formula, space group, case, expt., theory, remark, ΔH_f [eV/atom]
CsNaS, P4/nmm, -, -, PET-MAD-S 1.6 (machine-learned potential), -, -1.32
BiCd2Cl, P-6m2, -, -, DFT (PBE), -, -0.31
Cd4S2TeSe, Pm, 1/1 SL, -, PET-MAD-S 1.6 (machine-learned potential), -, -0.72
alpha-ThSi2-type LaSi2, -, -, "formation enthalpy = -44.4 kcal/mol, or -0.642 eV/atom (298 K)", r2SCAN meta-GGA, -, -0.71
GeBi2SeTe3, -, sheet, -, DFT-LDA, doubtful: it includes the strain energy of another functional's geometry, -0.07
MgZnSn2O6, Pm, 1 + 1 superlattice, -, SevenNet-0+D3(BJ) (machine-learned potential), -, -1.78
WMoN2, P3m1, 4/4 SL, -, r2SCAN meta-GGA, -, -0.39
AlAgTe2, P3m1, -, -, DFT (PBEsol), -, -0.18